{"compound": "a single Al adatom at a B step (with a triangular microfacet) of Ag(111)", "method": "RPBE", "remark": "the same calculation in r2SCAN+rVV10 missed its lab check on metal adatoms; the adatom is metastable, as it's lower once it enters or rearranges the surface", "adatom binding energy at the foot of the step, relative to the free atom (negative if bound) [eV]": -2.908}
{"compound": "Sc_Al–V_N pair at the 180° domain wall lying in the (21-30) plane of wurtzite AlN", "system": "IDB* domain wall, kink-to-kink distance 2½ cells, step carried by the kinks already present, charge +1, two-site defect at (0.333, 0.667, 0) and (-0.333, 0.333, 0) of the nonpolar parent unit cell, planar defect density of 1 per 123 Å² of wall", "method": "PBEsol on r2SCAN+rVV10 geometries", "remark": "not checked against measurements; uncorrected for its images' field, which can attract the wall", "binding energy of the defect to the domain wall, positive for attraction [eV]": 0.351, "magnitude of ΔE between the domains on either side of the wall [eV]": 0.001}
{"compound": "amorphous oxide of In and Zn in the atomic ratio 2:1", "system": "O atom (neighbours In at 2.04 Å (which has 5 O), In at 2.16 Å (5 O), In at 2.17 Å (5 O)), pristine, quenched model 7, 1 eV broadening, energies calibrated against the measured ZnO peak", "method": "LAK with a full core hole on r2SCAN geometries", "remark": "such values missed their lab check; a learned potential made the glass", "O K-edge absorption onset at a cross section of 0.25 Mb [eV]": 531.24, "absorption-weighted mean photon energy ⟨E⟩ at the O K edge from 528 to 548 eV [eV]": 538.12, "O K-edge NEXAFS peak position (1st of 3) [eV]": 532.9, "O K-edge NEXAFS peak energy (2nd peak out of 3) [eV]": 537.5, "hν at O K-edge XAS peak 3 of 3 [eV]": 544.4}
{"compound": "a-InGaZnO (In:Ga:Zn = 1:2:1)", "system": "H atom (neighbours Zn at 1.60 Å (which has 3 O), Zn at 1.77 Å (3 O); nearest O at 2.62 and 2.81 Å) at interstitial H (charge -1; as H on metal; nearest metals Zn at 1.6 Å, Zn at 1.8 Å, Zn at 2.9 Å, In at 3.3 Å and Ga at 3.5 Å)", "method": "HSE06 on r2SCAN geometries", "remark": "such values missed their lab check, which had only other elements; a learned potential made the glass; usually not the lowest form at this charge; includes a lasting rearrangement of the glass", "C_Q(²H) [MHz]": 0.076, "electric field gradient asymmetry parameter": 0.21}
{"compound": "amorphous oxide of In and Ga in the atomic ratio 2:1", "system": "In atom (bonded to 6 O; 2.15 Å from the defect) at an O vacancy (charge +2; the missing O was bonded to 4 In; nearest metals In at 2.1 Å, In at 2.2 Å, In at 2.4 Å, In at 2.7 Å and In at 3.2 Å)", "method": "LAK on r2SCAN geometries", "remark": "such values missed their lab check, which had only other elements; a learned potential made the glass", "C_Q(¹¹⁵In) [MHz]": -281}
{"compound": "fluorinated wurtzite ZnO(10-10) slab with 11.9 F per nm² of surface", "system": "etch step HF(g) → F (on 3 Zn) + H (on 1 O), with the surface's O-Zn parted (HF splitting its H-F bond, starting over Zn and O), computational cell spanning 1.34 nm² in the surface plane", "method": "RPBE//r2SCAN+rVV10", "remark": "not checked against measurements; the surface is metastable, as it has a lower form", "ΔE_ads prior to reaction (< 0 when bound) [eV]": 0.06, "E(product) − E(separated reactants) [eV]": -0.12}
{"compound": "the gas-phase silylation ZnCl2 + Si2Cl6 → Zn(SiCl3)Cl + SiCl4", "method": "r2SCAN-D4//ωB97X-D3(BJ)", "remark": "not checked against measurements", "activation enthalpy at 298 K relative to the separated reactants on the singlet surface [kJ mol⁻¹]": 139.4}
{"compound": "GaAl7N8", "space_group": "Cm", "system": "Ag on Ga's site, an ordered alloy", "method": "r2SCAN with HSE06 band edges + a polaron self-interaction correction", "remark": "less sure for a partly filled d or f shell; the host's gap may be too narrow", "charge-state transition level (−/2−) referenced to the VBM [eV]": 2.91, "charge-state transition level (−/2−) under the CBM [eV]": 2.32}
{"compound": "reaction RhCl₃* + H* → RhCl₂* + HCl* on Al/Rh-terminated RhAl(110) precovered with 11.9 H per nm²", "system": "1.01 nm² of surface per periodic cell", "method": "r2SCAN+rVV10//rev-vdW-DF2", "remark": "the same calculation in rev-vdW-DF2 missed its lab check on clean surfaces' barriers; the layer rearranges into a higher form than its reference, and a lower one may exist; the clean surface's value is doubtful", "transition-state energy relative to that on the clean surface, both referenced to the gas phase [eV]": 1.56}
{"compound": "SiO₂ on (111)-oriented Si", "system": "O dangling bond (backed by one Si) (charge 0; spin moment 1 μB; 4.2 Å into the amorphous SiO2 from the interface; nearest its centre are O at 0.0 Å, Si at 1.6 Å and Si at 1.6 Å) in a stack", "method": "PBEsol on HSE06 geometries", "remark": "atoms' shifts narrowly missed their lab check; one small model of the interface; atoms move off their sites; the defect has rebonded away from its first site", "O 1s ΔBE due to the defect (initial state, single atom, r = 0.0 Å from the defect centre) [eV]": 0.15, "initial-state contribution to the defect-induced Si 2p binding-energy shift ΔE_B of an individual atom 1.6 Å from the defect center (algebraically lower of 2 distinct shifts at that distance) [eV]": 0.33, "defect-induced Si 2p core-level binding energy shift (initial-state approximation, single atom at 1.6 Å from the defect centre, higher-valued of 2 groups there) [eV]": 0.48, "O 1s ΔBE due to the defect (initial state, single atom, r = 2.6 Å from the defect centre) [eV]": -0.02, "defect-induced O 1s core-level binding energy shift (initial-state approximation, mean of 2 atoms at 2.7 Å from the defect centre, lower-valued of 2 groups there) [eV]": 0.04, "defect-induced O 1s core-level binding energy shift (initial-state approximation, single atom at 2.7 Å from the defect centre, higher-valued of 2 groups there) [eV]": 0.12}
{"compound": "uncovered (110) face of tungsten", "system": "C atom (in C5H5Co; bonded to H, 2 C and Co; one of 5 alike) of the adsorbed product of the step CoCp2 → Co(C5H5)* + C5H5*, adsorption density 0.88 nm⁻²", "method": "r2SCAN+rVV10", "remark": "the product may have lower forms", "C–H bond length [angstrom]": 1.08, "shortest C–C bond length [angstrom]": 1.42, "upper end of the C–C bond-length range [angstrom]": 1.43, "C–Co bond length [angstrom]": 2.10, "vertical distance above the highest heavy atom of the adsorbate-free surface [angstrom]": 3.5}
{"compound": "gaseous In(tBu)3", "system": "name: tris(tert-butyl)indium", "method": "binary-encounter-Bethe (BEB) theory on G0W0 levels//ωB97X-D3(BJ)", "remark": "this method missed its lab check", "maximum total ionisation cross section by electron impact [Å²]": 41.4}
{"compound": "OsAl", "space_group": "Pm-3m, #221", "system": "substrate-free layer, 1.91 nm thick, parallel to the (110) plane, 9-atomic-layer film with current flowing along [001] at 300 K", "method": "r²SCAN", "remark": "not checked against measurements", "ballistic Landauer conductance per width [G₀/nm]": 28.4, "conductance per unit cross-section in the ballistic limit [×10¹⁵ S/m²]": 1.15, "(G_bal/A)/(G_bal/A)_bulk": 0.916, "relative conductivity σ/σ_bulk (constant-τ approximation, same τ for both)": 0.704}
{"compound": "pristine RuAl(110)", "system": "ordered monolayer of the phosphonic acid C12H27O3P (R-PO(OH)2 → RPO3H* + ½ H2, R = dodecyl), packing density 3.19 molecules/nm², 2 per supercell", "method": "BEEF-vdW on rev-vdW-DF2 geometries", "remark": "this kind of calculation missed its lab check; r2SCAN+rVV10's magnetism here may be an artefact; such changes were mostly too negative", "work function shift ΔΦ on coating [eV]": -1.29}
{"compound": "alpha-aluminium oxide", "space_group": "R-3c, #167", "system": "Zr incorporated on the Al sublattice, net spin moment: 1 μB for charge 0, 2 μB for charge -1", "method": "HISS", "remark": "such values missed their lab check", "classical (Franck-Condon) emission energy for radiative electron capture at charge 0 [eV]": 0.18, "vertical optical ionization energy, electron to the conduction band, initial charge state -1 [eV]": 2.55, "vertical emission energy for radiative capture of a hole by the defect in charge state -1 [eV]": 6.90, "vertical optical ionization energy, hole to the valence band, initial charge state 0 [eV]": 9.27}
{"compound": "β-Si3N4(0001) with 6.0 OH and 6.0 NH per nm²", "system": "ordered monolayer of the silanetriol C7H10O3Si (O-H* + R-Si(OH)3 → O-Si(OH)2R* + H2O, R = benzyl), 2 molecules per nm², 1 per cell", "method": "rev-vdW-DF2", "remark": "not checked against measurements; the silanes aren't cross-linked; the uncoated surface has a lower, rebuilt form", "reaction energy per molecule relative to the uncoated surface and gas-phase molecules (negative = favorable) [eV]": -0.92, "ΔE_rxn per unit area (vs uncoated surface + gas, negative if exothermic) [eV/nm²]": -1.8}
{"compound": "reaction Ru(C2H5)Cp(CO)2* + O* → Ru(C2H5)(CO)2* + cyclo[CH(O)CHCHCHCH]* on Ru(10-11)", "method": "optB88-vdW//rev-vdW-DF2", "remark": "the same calculation in rev-vdW-DF2 missed its lab check; the saddle is only one stage's, and another may be higher; the barrier may be far too high, as the path may not begin at the reactant's lowest pose; DFT didn't follow the whole path", "ΔE‡ from the separately adsorbed reactants [eV]": 1.37}
{"compound": "amorphous In-Ga oxide (In:Ga = 1:5)", "system": "O atom (bonded to 1 In and 3 Ga at 1.89 to 2.20 Å), defect-free, quenched sample 4", "method": "r²SCAN", "remark": "such values missed their lab check; a learned potential made the glass", "¹⁷O quadrupole coupling constant (C_Q) [MHz]": 3.60, "electric field gradient asymmetry parameter": 0.62}
{"compound": "clean rutile SnO₂(110)", "system": "ordered monolayer of the thiol C7H8S (R-SH → RS* + H*, R = benzyl, H* on a surface anion), packing density 2.33 molecules/nm², 1 per supercell", "method": "rev-vdW-DF2", "remark": "sensitive to the slab's thickness", "average number of bonds anchoring the adsorbate to the surface [per molecule]": 1, "adsorbate–surface S–Sn bond length [angstrom]": 2.50}
{"compound": "reaction HfCp2(NH)Cl* → HfCp2(NH)* + Cl* on Hf/N-terminated HfN(100)", "method": "harmonic transition-state theory on rev-vdW-DF2", "remark": "this method missed its lab check on barriers", "200 °C forward rate constant, log10(k/s⁻¹)": 11.1, "300 °C forward rate constant, log10(k/s⁻¹)": 11.3, "400 °C forward rate constant, log10(k/s⁻¹)": 11.5}
{"compound": "HfO₂ on (001)-oriented Ge", "system": "Ge atom (bonded to 1 P at 2.40 Å and 3 Ge at 2.44 to 2.47 Å; bonded to the added P; 1.9 Å into the Ge from the interface) at a Ge dangling bond (backed by two Ge and one O) with P in place of the Ge (charge 0; 0.3 Å into the Ge from the interface) in a stack", "method": "r2SCAN ΔSCF on HSE06 geometries", "remark": "atoms' shifts narrowly missed their lab check; one small model of the interface; includes a wider rearrangement of the stack", "ΔBE(Ge 2p) vs. the interior mean of defect-free Ge [eV]": -0.07}
{"compound": "reaction SiH3Cl* → SiH2Cl* + H* on Si-terminated C54-TiSi2(111) precovered with 3.9 (Cp) per nm²", "system": "1.82 nm² of surface per periodic cell", "method": "RPBE//rev-vdW-DF2", "remark": "the layer has a lower arrangement that the search missed; the barrier may be too high, as the path starts above the reactants' lowest state; the path may rise further; only an estimate, as no saddle converged; the reactant is unbound in this method, so this means little", "reaction barrier measured from the adsorbed reactant [eV]": 1.07}
{"compound": "MgZnO2", "space_group": "Pmc21", "system": "Au on Mg's site, an ordered alloy", "method": "HSE", "minimum Au–O interatomic distance in charge state +2 [angstrom]": 1.99, "gold displacement from the lattice site in the +2 charge state [angstrom]": 0.40, "minimum Au–O interatomic distance in charge state +1 [angstrom]": 2.07, "gold displacement from the lattice site in the +1 charge state [angstrom]": 0.27, "minimum Au–O interatomic distance in charge state 0 [angstrom]": 2.04, "gold displacement from the lattice site in the 0 charge state [angstrom]": 0.52}
{"compound": "reaction chd* → cyclo[CH2CHCHCHCHCH]* + H* on Rh(111) precovered with 1.9 acac per nm²", "system": "1.57 nm² cell, acac: acetylacetonate, chd: 1,3-cyclohexadiene", "method": "RPBE//rev-vdW-DF2", "remark": "the clean surface's cell may differ in width; the clean surface's value is doubtful", "transition-state energy relative to that on the clean surface, both referenced to the gas phase [eV]": 0.83}